First-principles data

crystal, symmetry, case, method, remark, result
PbAg2BaSSe3, "Cm, No. 8", -, r²SCAN, -, mean Pb-site bond distance (CN = 4) 2.831 Å
IrCr8, "I4/mmm, No. 139", "uniaxial ε_[001] = +3%, ε⊥ = 0", AM05, -, mean density of states in a window of roughly ±0.2 eV centred on EF 1.108 states/eV per atom
Fe4Ti3, "I4/mmm, No. 139", lattice fixed to that of Mn3Fe4, GAM, doubtful, mean density of states in a window of roughly ±0.2 eV centred on EF 0.902 states/eV per atom; spin polarization around the Fermi energy -10.32 %; maximum site-projected spin moment 1.887 Bohr magnetons
Pt2VS6, "P-3m1, No. 164", -, TM, doubtful: it includes the strain energy of another functional's geometry, ΔHf -0.6 eV per atom
RaMgPH, P3m1, -, PBEsol, -, CBM effective mass 0.32 m_e
Ru3MoSi2, "P4/mmm, No. 123", -, LDA, -, mean density of states in a window of roughly ±0.2 eV centred on EF 0.419 states/eV per atom
ordered TlAlSe0.5S1.5, "C2/m, No. 12", -, r²SCAN, doubtful: it includes the strain energy of another functional's geometry, ΔHf -1.0 eV per atom
IrTi4Zr, "C2/m, No. 12", under biaxial strain of +1.5% in the (001) plane, r²SCAN, -, maximum first-shell Zr–neighbour separation r_max 3.262 Å; strain along the (001) plane normal -1.246 %
InIr2B, "Cmcm, No. 63", [010] axis strained uniaxially by +0.5%, r²SCAN, -, length of lattice vector a 2.918 Å; cell parameter along the b axis 13.17 Å; unit-cell edge length c 5.767 Å; density 15.28 g/cm³; average nearest-neighbor distance 2.366 Å; shortest In–neighbor distance in the first coordination shell 2.876 Å
Sn2GeSe6, -, "freestanding sheet, biaxial strain ε∥ = +0.5%", PBEsol+D3(BJ), -, EA 5.4 eV
LaScAl2O6, P4/mmm, -, B3LYP, -, theoretical direct band gap 3.995 eV
Pd2Rh7Ni, "C2, No. 5", under biaxial strain of +1.6% in the (001) plane, PBEsol, -, V/N 14 Å3/atom
BaZn2, C2/c, -, WC, -, mean density of states in a window of roughly ±0.4 eV centred on EF 0.675 states/eV per atom
ordered In0.75Ga0.25Te0.25Se0.75, "R3m, No. 160", -, PET-OMat-S+D3(BJ) (machine-learned potential), without LO-TO splitting, top zone-centre optical mode 244 cm⁻¹
TiAg3F7, "Cm, No. 8", -, HSE06, -, theoretical energy band gap 2.9 eV
NbSi7C3Ge5, "R3m, No. 160", -, r²SCAN, -, theoretical energy band gap 0.0 eV
HgPb3Te4, "P4/mmm, No. 123", at 6 GPa, SCAN, "doubtful: the average over energy may be far from the value at the Fermi level itself, and can even change the other way", mean density of states in a window of roughly ±0.2 eV centred on EF 0.298 states/eV per atom
VTaSiC3, P3m1, +1% uniaxial strain along [1-100], PBEsol, -, mean density of states in a window of roughly ±0.2 eV centred on EF 0.458 states/eV per atom; total energy per atom referenced to zero strain 0.987 meV per atom; stress along the uniaxial loading direction (positive for tension) 2.808 GPa
SrIr2Si2, I4/mmm, -3% uniaxial strain along [100], HSE06, -, theoretical energy band gap 0.0 eV
RuAsSe, "P2_1, No. 4", -, PBEsol, -, theoretical direct band gap 1.107 eV
Ti4TaCrB4, P3m1, -, HSE06, -, mean density of states in a window of roughly ±0.2 eV centred on EF 0.308 states/eV per atom; spin polarization around the Fermi energy -13.45 %; maximum site-projected spin moment 2.984 Bohr magnetons
TiTa2Si3C6, "P3m1, No. 156", under biaxial strain of +3% in the (11-20) plane, HLE17, "doubtful: the average over energy may be far from the value at the Fermi level itself, and can even change the other way", mean density of states in a window of roughly ±0.4 eV centred on EF 0.339 states/eV per atom
YBrClI, "P-1, No. 2", -, HSE06+D3(BJ), -, theoretical energy band gap 3.6 eV
PtBaTeS6, "P312, No. 149", -, r²SCAN, -, hole eff. mass (directional harmonic avg.) 1.577 m_e; Hill shear modulus 18.15 GPa; VRH Young's modulus 48.41 GPa; elastic stiffness c11 91.38 GPa; elastic stiffness c12 47.58 GPa
Ti3S4Te2, "P-3m1, No. 164", under biaxial strain of -2.25% in the (0001) plane, LDA, -, mean density of states in a window of roughly ±0.2 eV centred on EF 0.415 states/eV per atom
In2ZnTi, "P4/mmm, No. 123", -, PBEsol, -, lowest optical-branch frequency at the BZ center (negative for an imaginary mode) 99.10 cm⁻¹
Pb2SSe, -, "sheet, -0.8% biaxial strain in its plane", LDA, -, theoretical direct band gap 1.165 eV
ScBi, Pm-3m, -, r²SCAN, -, V/N 26 Å3/atom
CoIrSc2, "I4_1/amd, No. 141", -, PBEsol, -, mean density of states in a window of roughly ±0.4 eV centred on EF 0.416 states/eV per atom; spin polarization around the Fermi energy 12.08 %; maximum site-projected spin moment 0.371 Bohr magnetons; energy difference ΔE with respect to the P4/mmm arrangement having 67% dissimilar-atom pairs 0.526 meV per atom
oxovanadium(V) phosphate (VPO5), "P4/nmm, No. 129", starting from the P4/nmm structure, PET-OMAD-S (machine-learned potential), -, B0 51 GPa
Co6TiGe6, "P6/mmm, No. 191", [11-20] axis strained uniaxially by -2%, PBEsol, -, mean density of states in a window of roughly ±0.4 eV centred on EF 0.797 states/eV per atom; total energy per atom referenced to zero strain 4.644 meV per atom; stress along the uniaxial loading direction (positive for tension) -5.860 GPa
CuNiPt6, I4/mmm, -, PBEsol, -, ΔHf -0.1 eV per atom